Relaxed structures from a DFT study of the In vacancy at the In core of the perfect 60° dislocation in InP (F-43m)

They can include metastable forms and reference structures, such as a clean host or a free molecule. Learned potentials proposed many of the starting structures, and made any amorphous part.

The defect in the dipole's cell (In287P288, charge -1), relaxed in r2SCAN:
575
Lattice="19.6787 -20.5315 -0.9592 23.5939 20.5315 0.4259 0 0 16.707" pbc="T T T"
P 25.857 -0.419 -0.274
P 23.947 -3.826 -0.056
In 19.056 -2.968 -0.062
In 28.242 0.483 -0.142
P 16.713 -3.875 0.041
In 26.359 -2.948 -0.034
P 21.717 -7.244 0.125
P 29.081 -7.183 0.143
In 24.124 -6.385 0.096
P 31.534 -3.569 0.127
P 21.502 -17.53 0.21
In 23.963 -16.653 0.203
P 24.13 -14.085 0.223
In 26.578 -13.25 0.23
P 26.637 -10.664 0.194
In 21.777 -9.804 0.2
In 29.072 -9.791 0.221
In 16.905 -6.414 0.207
In 31.499 -6.207 0.205
P 11.415 -0.627 0.237
In 16.789 -16.674 0.27
P 16.941 -14.12 0.334
In 19.338 -13.234 0.261
P 19.377 -10.677 0.26
In 14.612 -9.848 0.394
P 14.548 -7.317 0.407
In 34.119 -2.926 0.415
P 12.234 -10.719 0.529
In 12.059 -3.08 0.454
In 9.821 -6.613 0.64
P 42.113 -0.461 0.585
P 34.925 -0.42 0.645
In 37.441 0.451 0.604
P 7.406 -7.329 0.764
P 9.799 -4.124 0.8
P 37.976 2.969 0.766
In 33.292 4.038 0.824
In 5.348 -2.931 0.929
P 31.133 2.807 0.942
In 35.828 7.292 0.874
P 33.419 6.55 0.981
P 6.028 -0.444 1.139
In 1.298 0.469 1.105
In 31.01 10.685 1.104
In 8.565 0.388 1.163
P 9.207 2.903 1.194
In 28.67 7.341 1.191
P 28.616 9.871 1.213
In 11.793 3.612 1.282
P 11.769 6.259 1.259
P 26.313 6.42 1.305
In 14.186 7.214 1.325
P 14.202 9.83 1.262
P 21.483 9.815 1.343
In 16.639 10.678 1.327
In 23.883 10.69 1.307
P 16.716 13.263 1.328
P 23.945 13.25 1.343
In 26.341 14.149 1.295
In 26.477 3.866 1.356
P 19.114 6.392 1.388
In 21.522 7.25 1.373
In 19.163 14.096 1.367
P 19.385 16.661 1.434
P 26.536 16.701 1.391
In 21.844 17.547 1.436
P 14.924 -0.551 1.474
P 16.859 2.959 1.451
P 24.121 2.962 1.484
In 19.27 3.825 1.483
In 17.269 0.407 1.641
P 22.182 -0.452 1.743
P 29.823 -0.147 1.83
In 24.558 0.427 1.75
P 20.287 -3.841 2.045
In 22.673 -2.978 2.008
P 27.699 -3.763 2.073
In 15.5 -3.002 2.11
In 30.09 -2.675 2.12
P 25.381 -7.227 2.194
In 20.489 -6.391 2.207
In 27.802 -6.336 2.211
P 17.917 -17.568 2.347
In 20.34 -16.655 2.302
P 20.515 -14.096 2.344
In 22.934 -13.223 2.312
P 22.989 -10.658 2.29
P 30.272 -10.718 2.321
In 25.412 -9.8 2.274
P 18.109 -7.27 2.295
P 32.719 -7.157 2.311
In 15.791 -13.23 2.43
In 18.183 -9.817 2.351
P 15.8 -10.692 2.471
In 13.354 -6.481 2.509
In 35.187 -6.381 2.453
P 13.219 -3.959 2.519
P 35.364 -3.798 2.502
In 11.034 -9.92 2.632
In 37.88 -2.991 2.563
P 11.008 -7.409 2.708
P 38.516 -0.476 2.697
In 40.981 0.436 2.677
In 34.317 0.814 2.735
In 6.28 -6.44 2.87
In 8.769 -3.172 2.917
In 36.901 3.938 2.855
P 6.367 -3.904 2.999
P 34.454 3.277 2.963
In 30.003 3.841 2.979
P 36.993 6.46 2.955
In 32.22 7.343 3.082
P 2.431 -0.426 3.187
In 4.904 0.466 3.222
P 5.469 2.997 3.248
P 29.881 6.406 3.206
P 32.208 9.863 3.17
P 9.519 -0.73 3.283
In 7.982 3.801 3.277
P 8.098 6.387 3.282
In 10.565 7.193 3.334
In 27.444 10.723 3.308
In 12.999 10.753 3.335
In 13.559 0.26 3.438
P 13.136 2.844 3.393
P 27.671 2.976 3.435
P 15.449 6.373 3.43
In 25.119 7.273 3.393
P 17.856 9.814 3.421
P 25.065 9.828 3.388
In 20.279 10.667 3.432
P 27.476 13.263 3.372
In 22.774 14.113 3.44
In 15.555 3.785 3.507
P 22.735 6.397 3.465
In 17.874 7.236 3.466
P 20.356 13.234 3.451
P 22.998 16.671 3.515
In 25.421 17.589 3.491
P 20.523 2.971 3.591
In 22.909 3.839 3.552
In 28.207 0.447 3.665
P 18.551 -0.45 3.773
In 20.929 0.428 3.792
P 25.833 -0.447 3.854
P 23.939 -3.837 4.122
In 19.056 -2.968 4.113
In 26.353 -2.969 4.119
P 16.712 -3.875 4.217
P 21.712 -7.249 4.302
P 29.085 -7.18 4.315
In 24.119 -6.395 4.269
P 31.548 -3.561 4.261
P 21.503 -17.531 4.383
In 16.776 -16.677 4.436
In 23.964 -16.653 4.378
P 24.131 -14.085 4.399
In 19.333 -13.237 4.436
In 26.578 -13.249 4.405
P 19.373 -10.68 4.436
P 26.638 -10.663 4.369
In 21.773 -9.808 4.376
In 29.073 -9.789 4.394
In 16.905 -6.413 4.383
In 31.506 -6.201 4.371
P 11.416 -0.63 4.413
P 16.935 -14.123 4.509
In 14.615 -9.843 4.572
P 14.548 -7.314 4.584
In 12.058 -3.084 4.629
In 34.131 -2.901 4.572
P 12.237 -10.707 4.708
In 9.819 -6.619 4.814
P 42.117 -0.464 4.752
In 37.416 0.447 4.797
P 7.405 -7.338 4.937
P 34.881 -0.387 4.851
P 37.958 2.966 4.929
P 9.798 -4.129 4.975
In 5.348 -2.931 5.106
In 35.839 7.308 5.064
P 31.056 3.174 5.224
In 33.391 4.075 5.159
P 33.425 6.581 5.168
P 6.028 -0.444 5.315
In 8.565 0.389 5.34
In 1.3 0.468 5.277
In 28.686 7.291 5.289
In 31.008 10.674 5.271
P 9.208 2.903 5.371
P 11.77 6.259 5.436
P 14.202 9.83 5.438
P 28.624 9.831 5.361
In 11.794 3.612 5.459
In 26.482 3.856 5.503
P 26.32 6.407 5.472
In 14.186 7.214 5.502
In 21.522 7.25 5.55
P 21.482 9.814 5.52
In 16.639 10.678 5.504
In 23.882 10.689 5.481
P 23.945 13.249 5.52
P 16.716 13.264 5.503
In 19.163 14.095 5.541
In 26.34 14.15 5.472
P 16.86 2.959 5.628
P 19.115 6.392 5.565
P 19.385 16.661 5.604
P 26.535 16.701 5.569
In 21.845 17.546 5.61
P 14.925 -0.549 5.651
P 24.126 2.962 5.65
In 19.27 3.826 5.659
In 17.27 0.408 5.819
P 22.189 -0.451 5.911
P 29.307 -0.43 5.934
In 24.567 0.431 5.891
P 20.286 -3.84 6.222
In 22.671 -2.979 6.183
P 27.684 -3.797 6.25
In 15.501 -3 6.287
In 30.13 -2.878 6.311
In 31.371 0.887 6.251
P 25.372 -7.238 6.37
In 20.489 -6.391 6.383
In 27.795 -6.367 6.388
P 17.913 -17.565 6.513
In 20.337 -16.656 6.474
P 20.513 -14.098 6.518
In 22.932 -13.227 6.487
P 22.986 -10.662 6.466
P 30.272 -10.717 6.496
In 18.185 -9.815 6.529
In 25.409 -9.81 6.45
P 18.109 -7.268 6.472
P 32.721 -7.154 6.484
In 15.796 -13.227 6.61
P 15.803 -10.689 6.648
In 35.189 -6.374 6.625
In 13.358 -6.475 6.686
P 13.22 -3.954 6.697
P 35.368 -3.79 6.664
In 37.886 -2.995 6.736
In 11.042 -9.905 6.814
In 40.991 0.437 6.841
P 11.011 -7.397 6.886
P 38.532 -0.483 6.859
In 6.28 -6.444 7.043
In 33.988 0.705 7.04
In 36.936 3.933 7.047
In 8.77 -3.173 7.092
P 37.004 6.458 7.136
P 6.367 -3.907 7.173
P 34.549 3.174 7.191
In 29.901 4.051 7.328
In 32.248 7.379 7.278
P 32.212 9.893 7.35
P 2.43 -0.425 7.362
In 4.903 0.467 7.397
P 5.469 2.997 7.423
P 29.86 6.559 7.411
P 9.519 -0.73 7.459
In 7.983 3.802 7.453
P 8.099 6.388 7.458
In 10.565 7.194 7.51
In 27.452 10.703 7.462
In 12.999 10.755 7.511
P 27.479 13.248 7.539
In 13.56 0.262 7.616
P 13.138 2.845 7.571
P 27.638 3.003 7.635
P 15.45 6.373 7.607
P 22.741 6.395 7.639
In 17.874 7.236 7.643
In 25.126 7.269 7.563
P 17.857 9.815 7.598
P 25.068 9.824 7.56
In 20.279 10.668 7.609
P 20.355 13.236 7.627
In 22.773 14.113 7.616
In 15.558 3.785 7.685
In 22.913 3.837 7.726
P 22.997 16.672 7.691
In 25.419 17.591 7.667
P 20.527 2.971 7.765
P 18.556 -0.448 7.949
P 25.759 -0.469 8.041
In 20.936 0.428 7.965
In 28.08 0.493 7.98
P 23.937 -3.841 8.298
In 19.056 -2.967 8.291
In 26.352 -2.984 8.303
In 24.118 -6.4 8.447
P 16.713 -3.873 8.394
P 26.639 -10.665 8.547
P 21.711 -7.25 8.479
P 29.087 -7.184 8.495
P 31.573 -3.566 8.465
P 21.503 -17.53 8.556
In 16.798 -16.675 8.619
In 23.963 -16.653 8.553
P 24.131 -14.086 8.575
In 26.578 -13.251 8.582
In 19.338 -13.235 8.613
P 19.375 -10.679 8.613
In 21.775 -9.809 8.553
In 29.075 -9.795 8.573
In 16.907 -6.411 8.56
In 31.514 -6.218 8.554
P 11.416 -0.627 8.591
P 16.943 -14.121 8.687
In 14.618 -9.841 8.749
P 14.55 -7.311 8.761
In 12.059 -3.079 8.807
In 34.19 -2.892 8.762
P 12.24 -10.705 8.886
P 42.116 -0.46 8.925
In 9.821 -6.611 8.993
P 35.003 -0.417 9.038
In 37.459 0.443 8.966
P 7.406 -7.326 9.116
P 37.995 2.963 9.115
P 9.799 -4.123 9.153
In 35.848 7.31 9.242
In 5.347 -2.931 9.28
In 33.429 4.076 9.299
P 31.072 3.2 9.419
P 33.432 6.583 9.352
P 6.026 -0.443 9.491
In 8.563 0.389 9.515
In 1.299 0.469 9.452
P 9.207 2.903 9.547
In 28.657 7.352 9.517
In 31.011 10.688 9.456
In 11.793 3.613 9.635
P 11.769 6.26 9.612
P 14.203 9.831 9.615
P 28.614 9.878 9.553
In 26.342 14.145 9.639
In 26.456 3.871 9.723
P 19.118 6.393 9.741
P 26.311 6.419 9.658
In 14.186 7.215 9.679
In 21.526 7.249 9.726
P 21.485 9.814 9.695
In 16.639 10.68 9.679
In 23.886 10.688 9.656
P 23.946 13.248 9.695
P 16.716 13.266 9.676
In 19.163 14.098 9.718
P 26.535 16.698 9.742
P 14.93 -0.546 9.828
P 16.865 2.961 9.806
P 24.111 2.96 9.837
In 19.277 3.826 9.837
P 19.387 16.663 9.781
In 21.846 17.549 9.786
In 17.277 0.41 9.997
P 22.174 -0.456 10.098
P 29.313 -0.406 10.13
In 24.543 0.43 10.103
P 20.286 -3.841 10.399
P 27.681 -3.794 10.434
In 22.672 -2.982 10.363
In 31.416 0.877 10.374
P 25.373 -7.236 10.548
In 15.502 -2.997 10.464
In 30.121 -2.875 10.491
P 22.988 -10.66 10.643
In 25.411 -9.809 10.628
P 18.11 -7.268 10.649
In 20.489 -6.392 10.561
In 27.797 -6.369 10.567
P 17.933 -17.566 10.695
In 20.35 -16.654 10.653
P 20.519 -14.096 10.696
In 22.936 -13.225 10.665
P 30.272 -10.719 10.676
In 18.187 -9.814 10.706
P 32.723 -7.158 10.668
In 15.8 -13.228 10.786
P 15.806 -10.689 10.825
In 35.194 -6.385 10.807
In 13.36 -6.472 10.864
P 13.221 -3.951 10.874
P 35.383 -3.807 10.857
In 37.895 -2.99 10.918
In 11.044 -9.902 10.991
P 38.559 -0.483 11.044
In 41.005 0.437 11.027
P 11.013 -7.394 11.063
In 6.279 -6.435 11.222
In 34.036 0.685 11.162
In 36.938 3.928 11.218
In 8.769 -3.169 11.27
P 37.009 6.455 11.312
P 6.366 -3.9 11.351
P 34.552 3.168 11.352
P 2.426 -0.425 11.54
In 29.912 4.05 11.544
In 32.25 7.381 11.461
P 32.214 9.895 11.528
P 9.519 -0.726 11.636
In 4.9 0.466 11.575
P 5.466 2.997 11.601
In 7.981 3.801 11.63
P 8.098 6.386 11.636
P 29.861 6.563 11.594
P 13.138 2.847 11.746
In 10.564 7.192 11.688
P 25.065 9.828 11.74
In 27.441 10.729 11.655
In 13 10.751 11.69
P 27.475 13.268 11.721
In 13.561 0.264 11.791
P 27.643 3.011 11.826
P 15.451 6.375 11.783
P 22.737 6.396 11.82
In 17.876 7.239 11.819
In 25.119 7.274 11.754
P 17.857 9.817 11.773
In 20.28 10.669 11.784
P 20.356 13.237 11.804
In 22.774 14.115 11.791
In 25.42 17.588 11.843
P 20.529 2.972 11.948
In 15.558 3.786 11.86
In 22.916 3.839 11.922
P 22.996 16.675 11.869
P 18.56 -0.446 12.131
P 25.781 -0.457 12.23
In 20.941 0.43 12.16
In 28.108 0.51 12.215
P 23.94 -3.836 12.477
In 19.058 -2.966 12.468
In 26.355 -2.976 12.494
In 24.119 -6.395 12.626
P 16.715 -3.871 12.571
P 31.569 -3.56 12.639
P 21.504 -17.53 12.74
In 23.964 -16.653 12.733
P 26.639 -10.664 12.725
In 21.777 -9.806 12.731
P 21.713 -7.247 12.656
P 29.086 -7.181 12.675
In 16.908 -6.409 12.737
In 31.512 -6.212 12.734
In 16.805 -16.674 12.791
P 24.131 -14.085 12.754
In 19.341 -13.233 12.79
In 26.579 -13.25 12.76
P 19.377 -10.677 12.79
In 29.074 -9.793 12.752
P 11.417 -0.624 12.766
P 16.947 -14.12 12.863
In 14.62 -9.84 12.925
P 14.552 -7.31 12.938
In 34.185 -2.888 12.936
In 12.059 -3.077 12.984
P 12.243 -10.704 13.061
P 42.118 -0.46 13.116
In 37.453 0.441 13.133
In 9.822 -6.61 13.17
P 34.995 -0.415 13.204
P 7.406 -7.322 13.292
P 9.8 -4.121 13.33
P 38.005 2.959 13.286
In 35.845 7.31 13.413
In 5.347 -2.93 13.46
In 33.425 4.062 13.46
P 33.435 6.576 13.529
In 1.301 0.469 13.635
P 31.066 3.225 13.629
In 31.009 10.693 13.631
P 6.026 -0.442 13.669
In 8.563 0.389 13.693
P 9.206 2.903 13.724
In 28.653 7.355 13.698
P 28.613 9.883 13.73
In 11.793 3.612 13.812
P 11.77 6.259 13.789
P 26.311 6.416 13.839
P 14.203 9.83 13.793
In 23.883 10.693 13.836
In 26.34 14.15 13.826
In 26.488 3.866 13.942
P 19.115 6.394 13.917
In 14.186 7.214 13.856
In 21.523 7.251 13.906
P 21.483 9.816 13.873
In 16.64 10.678 13.858
P 16.717 13.263 13.861
P 23.945 13.252 13.873
In 19.164 14.097 13.897
P 26.534 16.702 13.922
P 14.927 -0.547 14.004
P 16.861 2.961 13.982
P 24.131 2.965 14.023
In 19.271 3.827 14.014
P 19.386 16.662 13.966
In 21.845 17.549 13.967
In 17.271 0.41 14.173
P 22.205 -0.442 14.284
In 24.588 0.438 14.312
P 29.315 -0.384 14.364
In 22.674 -2.973 14.542
P 20.29 -3.836 14.576
P 27.689 -3.781 14.615
In 15.503 -2.998 14.641
P 25.375 -7.232 14.726
In 20.492 -6.387 14.739
In 27.797 -6.355 14.745
In 30.132 -2.845 14.672
In 31.365 0.957 14.742
In 20.342 -16.655 14.834
In 22.935 -13.224 14.842
P 22.989 -10.659 14.821
In 25.411 -9.805 14.806
P 18.112 -7.265 14.826
P 32.719 -7.155 14.847
P 17.919 -17.564 14.879
P 20.517 -14.096 14.874
P 30.272 -10.718 14.853
In 18.189 -9.811 14.883
In 15.803 -13.222 14.961
P 15.807 -10.685 15.002
In 13.361 -6.472 15.04
In 35.188 -6.379 14.986
P 35.366 -3.797 15.044
P 13.222 -3.951 15.051
In 37.882 -2.994 15.099
In 11.047 -9.9 15.165
P 11.015 -7.392 15.24
P 38.533 -0.482 15.226
In 40.992 0.439 15.21
In 34.013 0.713 15.295
In 6.28 -6.439 15.401
In 8.769 -3.171 15.447
In 36.954 3.94 15.379
P 6.367 -3.903 15.529
P 34.581 3.175 15.507
P 37.014 6.463 15.484
In 32.244 7.394 15.629
P 2.429 -0.424 15.721
P 32.217 9.906 15.702
P 9.518 -0.728 15.813
In 4.902 0.467 15.754
P 5.468 2.997 15.78
In 7.982 3.801 15.808
In 29.976 4.085 15.814
P 8.098 6.387 15.814
P 29.856 6.593 15.776
In 27.446 10.718 15.84
P 13.136 2.845 15.923
In 10.565 7.194 15.865
In 25.121 7.279 15.931
P 25.065 9.832 15.918
In 12.999 10.754 15.866
P 27.477 13.261 15.901
In 13.559 0.262 15.968
P 27.698 2.99 16.011
In 15.556 3.785 16.038
P 15.449 6.373 15.961
P 22.738 6.397 15.996
In 17.874 7.237 15.997
P 17.857 9.815 15.952
In 20.279 10.668 15.962
P 20.356 13.236 15.982
In 22.774 14.114 15.971
P 22.997 16.673 16.047
In 25.42 17.591 16.022
P 20.523 2.972 16.121
In 22.911 3.838 16.094
P 18.554 -0.449 16.304
In 20.933 0.429 16.327
